DFT results

Pt2Si (space group I4/mmm) by PBEsol -> density of states within about 0.4 eV of the Fermi level 0.264 states/eV per atom
trigonal Mo2Nb2TiN5 (space group P3m1, trigonal), neutral Nb-site vacancy (site 2 of 2), supercell size: 40 atoms by PBE -> density of states within about 0.4 eV of the Fermi level 0.370 states/eV per atom
Heusler Ni2MnSn (space group Fm-3m), In substituting for Sn, 25% In by r²SCAN -> density of states within about 0.4 eV of the Fermi level 0.585 states/eV per atom, spin polarisation near the Fermi level -33.45 %, net spin moment of the cell 17.91 μB, largest spin moment on one atom 3.890 μB
tetragonal Cu4SbAs (space group P4mm, tetragonal), neutral Sb-site vacancy, supercell size: 24 atoms by AM05 -> density of states within about 0.4 eV of the Fermi level 0.324 states/eV per atom
cubic Ru2Mg3 (space group P4132, cubic) by PBE -> density of states within about 0.4 eV of the Fermi level 0.527 states/eV per atom
triclinic TiHfN2 (space group P1, triclinic), neutral Ti-site vacancy (site 1 of 3), supercell size: 24 atoms by PBE -> density of states within about 0.4 eV of the Fermi level 0.321 states/eV per atom
W4Ni (space group Fmmm) by WC -> density of states within about 0.4 eV of the Fermi level 0.574 states/eV per atom
monoclinic CoZnPt2O4 (space group P2/m, monoclinic) by PBEsol (remark: doubtful) -> density of states within about 0.4 eV of the Fermi level 0.515 states/eV per atom
trigonal Ti3CN2 (space group P-3m1, trigonal), neutral H interstitial defect, supercell size: 48 atoms by r2SCAN+rVV10 -> density of states within about 0.4 eV of the Fermi level 0.335 states/eV per atom
orthorhombic PtHfSi2 (space group Pmc21, orthorhombic), neutral Si on the Pt site, supercell size: 32 atoms by PBEsol (remark: doubtful: it relaxed to a cell whose proportions differ from the given one's by over 8%) -> density of states within about 0.4 eV of the Fermi level 0.446 states/eV per atom
monoclinic NiCo2Ti3GeSi2 (space group Pm, monoclinic) by r²SCAN -> density of states within about 0.4 eV of the Fermi level 0.683 states/eV per atom
C15 ZrMo2 (space group Fd-3m), Mn substituting for Mo, 1 in 16 by r²SCAN -> density of states within about 0.4 eV of the Fermi level 0.597 states/eV per atom
trigonal Si6Ge5Sn (space group P3m1, trigonal), Al-for-Si substitution (site 3 of 6), x_Al = 16.7% by r²SCAN -> density of states within about 0.4 eV of the Fermi level 0.139 states/eV per atom
hexagonal Mg7Li (space group P-6m2, hexagonal), Zr-for-Li substitution, x_Zr = 25% by PBE -> density of states within about 0.4 eV of the Fermi level 0.456 states/eV per atom
monoclinic Th3B2C3 (space group P2/m, monoclinic), O-for-B substitution, 1 out of 8 by r²SCAN -> density of states within about 0.4 eV of the Fermi level 0.293 states/eV per atom
TaMoCo4 (space group F-43m) by PBEsol -> density of states within about 0.4 eV of the Fermi level 1.620 states/eV per atom
rhombohedral WZr4C5 (space group R-3m, rhombohedral), neutral H interstitial defect, supercell size: 30 atoms by PBEsol -> density of states within about 0.4 eV of the Fermi level 0.204 states/eV per atom
hexagonal In2Ca (space group P63/mmc, hexagonal), La-for-Ca substitution, 1 out of 12 by PBE -> density of states within about 0.4 eV of the Fermi level 0.251 states/eV per atom
rhombohedral Pd3Ti2Si2 (space group R3m, rhombohedral) by PBE -> density of states within about 0.4 eV of the Fermi level 0.438 states/eV per atom
PtSeTe (space group P3m1) by r2SCAN+rVV10 -> density of states within about 0.4 eV of the Fermi level 0.297 states/eV per atom
hexagonal Sn (space group P63/mmc, hexagonal), substitutional Sb (site 1 of 2), x_Sb = 12.5% by PBEsol -> density of states within about 0.4 eV of the Fermi level 0.346 states/eV per atom
ThRu3B2 (space group P6/mmm) by WC -> density of states within about 0.4 eV of the Fermi level 0.691 states/eV per atom
orthorhombic Al4Cu (space group Immm, orthorhombic), neutral Al-site vacancy (next to 11 Al and 1 Cu), supercell size: 35 atoms by r²SCAN -> density of states within about 0.4 eV of the Fermi level 0.366 states/eV per atom
trigonal PtPBr (space group P3m1, trigonal), C-for-P substitution, 1 out of 9 by rev-vdW-DF2 -> density of states within about 0.4 eV of the Fermi level 0.324 states/eV per atom